- Tl2SiF6 in Fm-3m, cubic: r2SCAN+rVV10 density 6.31 g cm⁻³, decomposition energy (negative if stable) 7 meV/atom, cohesive energy per atom 4.51 eV atom⁻¹ [measured: density = 5.72 g/cm³]
- Y2Mn3Ni in P63/mmc, hexagonal: r²SCAN density 6.03 g cm⁻³, decomposition energy (negative if stable) 63 meV/atom, cohesive energy per atom 3.89 eV atom⁻¹, Fermi-level density of states 0.90 per eV per atom